{"formula": "cubic In2O3", "case": "N–Zn complex (N_O–Zn_In), charge +3, spin 1/2, on the In site with 6 O at a mean 2.19 Å, about C1 symmetry, nucleus: In with 5 O at 2.07 to 2.17 Å, 3.69 Å from the atom with the most spin", "xc": "PBEsol on HSE06 geometries", "remark": "the sign means little, as η is near 1", "NQCC of ¹¹⁵In [MHz]": -181}